the reaction PFO* → PF* + O* on Mo(110) by r²SCAN+rVV10//rev-vdW-DF2 (remark: the same calculation in rev-vdW-DF2 missed its lab check) -> E_TS − E_IS, with the adsorbed reactant as initial state 0.48 eV
EtSH adsorbed on hydroxylated α-Al2O3(0001), with 15.3 bridging OH per nm², coverage 0.73 × 10¹⁴ cm⁻², molecular state by r²SCAN+rVV10 -> surface deformation energy 0.02 eV, E(adsorbate in adsorbed geometry) − E(relaxed free adsorbate) 0.00 eV, E_int between the deformed adsorbate and surface -0.60 eV, E_c^nl contribution to E_ads -0.25 eV
extra O atom at an interstitial site near the amorphous Al₂O₃/amorphous InGaZn₄O₇ interface, 0.6 Å into the amorphous InGaZn4O7 from interface 2, bonded to 1 In + 1 O + 1 Zn at charge 0, bonded to 1 Al + 2 In + 1 Zn at charge -2, Fermi level at the VBM of amorphous InGaZn4O7, against O2 molecules by HISS (remark: one site in one model; not converged with the cell's size; not checked against measurements) -> E_form(q = -1) 3.07 eV, E_form(q = -2) 4.98 eV
gaseous HfCp2F, name: bis(cyclopentadienyl)fluorohafnium by ωB97X-D3(BJ) -> zero-point vibrational energy (ZPVE) 4.669 eV
cubic In₂O₃, iron on the indium site, charge 0, spin 5/2, on the In site with 6 O at a mean 2.19 Å, about C2 symmetry, nucleus: Fe with 6 O at 2.02 to 2.16 Å, part of the defect and with the most spin by HSE06 (remark: transition-metal guests' couplings missed their lab check; the orbital term is left out, and may be large) -> isotropic component of the ⁵⁷Fe A tensor -21.0 MHz, axial component T of the ⁵⁷Fe hyperfine tensor (A∥ = a_iso + 2T) -0.05 MHz
gas-phase dissociative electron attachment e⁻ + PHMe2 → PHMe⁻ + CH3 by PBE0-D3(BJ)//ωB97X-D3(BJ) (remark: not checked against measurements) -> minimum energy thermochemically required for the reaction at 0 K 2.24 eV
α-cristobalite SiO2(101) with 4.9 single silanols per nm², etch step (*O)3SiF + MeOH(g) → (*O)2SiF(OCH3) + *OH (MeOH breaking the Si-O back bond), 1.63 nm² cell by RPBE//r²SCAN+rVV10 (remark: not checked against measurements) -> ΔE_ads prior to reaction (< 0 when bound) -0.35 eV, product energy relative to the separated reactants 1.31 eV, reaction energy from separated reactants to product at the most favorable site found 0.45 eV
amorphous phase of InGaZnO₄ (270 K/ps quench), O atom (bonded to 1 In and 3 Zn; 3.84 Å from the defect) at interstitial H (charge +1; as a hydroxyl; nearest metals Zn at 2.5 Å, Ga at 2.6 Å, In at 2.6 Å, Zn at 2.9 Å and In at 3.1 Å) by LAK on r²SCAN geometries (remark: such values missed their lab check; a learned potential made the glass) -> C_Q(¹⁷O) -1.73 MHz
the reaction H2* + Cl* → HCl* + H* on Ru(0001) precovered with 6.9 Cl per nm², 1.02 nm² cell by RPBE//rev-vdW-DF2 (remark: it binds differently on the clean surface; the clean surface's value is doubtful) -> transition-state energy relative to that on the clean surface, both referenced to the gas phase 1.56 eV
zinc-blende AlAs (space group F-43m), interstitial O, charge -2, no free-carrier scattering, 1e20 defects/cm³ by PBEsol (partly with r²SCAN force constants) + T-matrix and Boltzmann transport (remark: the same calculation in r2SCAN missed its lab check on dopants that give free carriers; the defect's scattering is probably a little low) -> mode-averaged phonon-defect scattering rate at 0.5 THz with only the interatomic force constants (IFCs) perturbed 0.051 ns⁻¹, mode-averaged phonon-defect scattering rate at 1 THz with only the interatomic force constants (IFCs) perturbed 0.94 ns⁻¹, mode-averaged phonon-defect scattering rate at 1.5 THz with only the interatomic force constants (IFCs) perturbed 5.5 ns⁻¹, mode-averaged phonon-defect scattering rate at 2 THz with only the interatomic force constants (IFCs) perturbed 34 ns⁻¹, mode-averaged phonon-defect scattering rate at 3 THz with only the interatomic force constants (IFCs) perturbed 120 ns⁻¹, mode-averaged phonon-defect scattering rate at 4 THz with only the interatomic force constants (IFCs) perturbed 150 ns⁻¹
freestanding (112)-oriented tetragonal ZrO₂ (P42/nmc) thin film with a thickness of 8 cation layers, indexing cell: 3.6 × 3.6 × 5.2 Å, surface substitution: 3 O by 2 N, substitutions per face: 1 per 37 Å² cell by r²SCAN+rVV10 (remark: not checked against measurements; it may have no barrier to the lower form; only metastable) -> mean bond length of nitrogen with 3 cation neighbours on the face of higher vacuum level E_vac 2.14 Å, avg. N Bader charge (bound to 3 cations, higher-E_vac face) -1.75 e, mean bond length of oxygen with 3 cation neighbours on the face of higher vacuum level E_vac 2.12 Å, avg. O Bader charge (bound to 3 cations, higher-E_vac face) -1.32 e, mean bond length of oxygen with 4 cation neighbours on the face of higher vacuum level E_vac 2.25 Å, avg. O Bader charge (bound to 4 cations, higher-E_vac face) -1.36 e
Al-Sc compound Al₃Sc (space group Pm3̄m), Ga substituting for Al at the (111) superlattice intrinsic stacking fault (SISF), one half-crystal displaced by 1/3[1̄1̄2] relative to the other by r²SCAN (remark: not checked against measurements) -> E_seg at the site nearest the fault plane, negative for binding -0.012 eV, Δγ per 1% of sites (dilute random solution estimate) 0.6 mJ/m²
pristine NiAl (110) facet, C atom (bonded to 3 H and C; 3.7 Å above the adsorbate-free surface's top heavy atom) of intact adsorbed iPrOH, at a coverage of 1.08/nm² by RPBE ΔSCF on r²SCAN+rVV10 geometries (remark: its lab check passed, but had no case like this; the hole is probably overscreened in this small cell) -> C 1s BE (vs. E_F, one-point calibration to experiment) 285.55 eV
Si(100)-(2×1), with one H on each dimer atom, etch step (*Ge)2(*GeH)SiH + HCl(g) → (*Ge)(*GeH)SiHCl + *GeH (HCl breaking the Si-Ge back bond; Ge in place of three of the site's Si neighbours), 1.18 nm² cell by ωB97M-V//r²SCAN+rVV10 (remark: not checked against measurements) -> ΔE_ads before reaction (negative if bound) -0.19 eV, reaction energy from the separated reactants to the product, at the best site found -0.14 eV
polar Pca2₁ HfO₂ containing Sc on 12.5% of cation sites together with compensating O-site vacancies on 3.12% of O sites, cell relaxed to zero stress, single Hf₂₈Sc₄O₆₂ SQS, all units switched together via the tetragonal structure by r²SCAN (remark: the same calculation in r2SCAN+rVV10 missed its lab check; real films switch at far lower fields) -> ideal coercive field from the steepest point of the switching energy profile, forward 13.5 MV/cm, intrinsic coercive field for backward switching, from the steepest slope of the energy path 9.1 MV/cm
gas-phase dissociative ionization e⁻ + CH2=CMeCOOMe → CH3C(CH2)CO + OCH3⁺ (rearranged) + 2 e⁻, parent molecule: methyl methacrylate by ωB97M-V//ωB97X-D3(BJ) -> minimum energy thermochemically required for the reaction at 0 K 11.33 eV
isolated Co atom adsorbed on the basal plane of single-layer 1T-HfS₂ by HSE06//r²SCAN+rVV10 (remark: the same calculation in r2SCAN+rVV10 missed its lab check on barriers; the program warned about an electronic state; may depend on the cell and k-mesh; assumes that the spin changes freely along the path) -> ΔE_hop, easy direction 0.452 eV
I transfer from adsorbed Al(N(CH₃)₂)2I to the Al-terminated Al₃Ta(110) surface to leave adsorbed Al(N(CH₃)₂)2 by harmonic transition-state theory on r²SCAN+rVV10//rev-vdW-DF2 (remark: the same calculation in rev-vdW-DF2 missed its lab check on barriers) -> log10(k_1/s⁻¹), forward step, T = 200 °C 7.4, log10(k_1/s⁻¹), forward step, T = 300 °C 8.3, log10(k_1/s⁻¹), forward step, T = 400 °C 9.0, lg(k_rev/s⁻¹) at 300 °C, site-normalised, unit coverages 12.0, log10 γ at 300 °C, γ = reaction probability per gas-surface collision 0.0
adsorbate-free Pt(111), Cl atom (bonded to 3 Pt of the surface) of reacted SiMe3Cl (split into C3H9Si (on Pt) and Cl (on Pt)), at a coverage of 0.94/nm² by RPBE ΔSCF on r²SCAN+rVV10 geometries (remark: its lab check passed, but had no case like this; other products may be lower) -> Cl 2p3/2 BE (vs. E_F, one-point calibration to experiment) 198.52 eV
Cu-Al compound CuAl (space group C2/m), substitutional H (H_Al) in the off-centre configuration, Al 2d site, unit cell with β = 125° by r²SCAN + defect scattering theory (remark: not checked against measurements) -> orientationally averaged specific residual resistivity (dilute limit) 6.53 μΩ cm per at.%, dilute-limit defect resistivity per at.% for current along a 8.36 μΩ cm per at.%, dilute-limit defect resistivity per at.% for current along b 5.23 μΩ cm per at.%, out-of-plane (c-axis) residual resistivity per at.%, dilute limit 5.83 μΩ cm per at.%
BHI2 adsorbed on Cu(111) by r²SCAN+rVV10//rev-vdW-DF2 (remark: the same calculation in rev-vdW-DF2 missed its lab check; some starts fell apart, so it may be short-lived) -> adsorption energy E_ads (negative = bound) -0.88 eV, formation energy w.r.t. HI(g) + BH₃(g) + H₂(g) -2.14 eV
amorphous 5:1:3 indium-gallium-zinc oxide, O atom (bonded to 2 In, 1 Ga and 1 Zn at 1.93 to 2.37 Å), quenched, defect-free, sample ID 4 by r²SCAN with semicore states (remark: such values missed their lab check; a learned potential made the glass) -> C_Q(¹⁷O) -2.06 MHz
Zn_In-H complex near the amorphous Al₂O₃/bixbyite In₂O₃(001) interface, distance to interface 1: 3.9 Å, bixbyite In₂O₃ side by r²SCAN (remark: one site in one model; shallow levels aren't counted) -> stable defect charge q over the entire band gap of bixbyite-type In₂O₃ 0.00 e
zincblende Zn₀.₆₇Mg₀.₃₃O with 12.5% Ga and 6.25% charge-compensating vacancies on the cation sublattice, cell and ions relaxed to zero stress, single Zn₂₃Mg₁₆Ga₆O₄₈ SQS cell by r²SCAN+rVV10 (remark: not checked against measurements) -> total energy relative to the wurtzite structure 44.1 meV per formula unit
monoclinic HfO₂, oxygen vacancy, charge 0, on the O site with 4 Hf at 2.14 to 2.25 Å, atom: O with 4 Hf at 2.11 to 2.29 Å, 2.5 Å from the defect by r²SCAN (remark: the vacancy's electrons may be shared out unevenly) -> net Bader charge on O in the ground state -1.37 e, Δq_Bader(O) relative to the pristine bulk -0.02 e
gallium nitride GaN (space group P6₃mc), B_Ga at an (a+c)-type threading mixed dislocation, b = (1/3)⟨11-23⟩, u = [0001], gliding on (11̄00), lowest-energy core of those found, linear defect density 1/(10.4 Å) by r²SCAN -> nearest-neighbor distance of B in bulk, q = 0 1.66 Å, Löwdin partial charge of B in the bulk for the 0 charge state 0.41 e, ΔV_rel (bulk, q = 0) -13.2 Å³
atomic B on the Ru/Si-terminated CsCl-type RuSi(110) surface, boron in the energetically favored site, area density 1.4 nm⁻² by rev-vdW-DF2 -> Δr_max (host atoms) 0.53 Å, E_strain(host) 0.87 eV
As dangling-bond defect (two Ga back bonds) in the near-interface region of the Al₂O₃/GaAs(001) stack with As-terminated GaAs, 0.7 Å into the GaAs from interface 1, the upper As-terminated (001) face of GaAs against Al2O3, total charge 0, reaction: among the atoms of As• + HF, a step that breaks As-As, O-Al and F-H and forms As-H, As-As and Al-F by r²SCAN+rVV10 (remark: one path at one site in one model; a more direct path may be much lower; may include a change elsewhere in the stack; not checked against measurements) -> E_TS relative to neutral DB + HF(g) -0.16 eV
cobalt silicide CoSi (space group P2₁3), oxygen interstitial by PBEsol + defect scattering theory (remark: not checked against measurements; only the initial slope, as a whole at.% may add far less; it's magnetic in only some functionals; may not be converged with the cell's size) -> residual resistivity per atomic percent in the dilute limit 688 μΩ cm per at.%
Ti(N(CH₃)₂)3(SiH₃) + SiH₃N(CH₃)₂ product channel of the gas-phase Ti(N(CH₃)₂)4 + Si₂H₆ reaction by transition-state theory with Eckart tunneling on PW6B95-D3(BJ)//ωB97X-D3(BJ) (remark: not checked against measurements; part of the path wasn't followed, so the barrier may be higher) -> decadic logarithm of the reaction rate constant in cm³ per molecule per second at 100 °C in the high-pressure limit -26.2, decadic logarithm of the reaction rate constant in cm³ per molecule per second at 200 °C in the high-pressure limit -24.1, decadic logarithm of the reaction rate constant in cm³ per molecule per second at 300 °C in the high-pressure limit -22.7, decadic logarithm of the reaction rate constant in cm³ per molecule per second at 400 °C in the high-pressure limit -21.7
titanium silicide TiSi₂ (space group Fddd), iron on the silicon site, lattice parameters ordered a < b < c by r²SCAN -> defect relaxation volume (192-site supercell) 2.3 Å³, d_min(defect–Si) 2.52 Å, Fe defect-atom offset from the site center, Δr 0.11 Å, Bader charge of the Fe defect atom -0.09 e, on-site magnetic moment of the Fe point defect, component along the net moment of the supercell 2.71 μ_B
gaseous Ta(iPr)Cl4, name: tetrachloro(isopropyl)tantalum by PBE0-D3(BJ)//ωB97X-D3(BJ) (remark: not checked against measurements) -> ionisation energy (vertical) 9.75 eV, ionization energy (adiabatic) 8.27 eV, vertical EA 1.83 eV, adiabatic electron affinity EA_ad 2.07 eV, vertical photodetachment energy of the anion 2.36 eV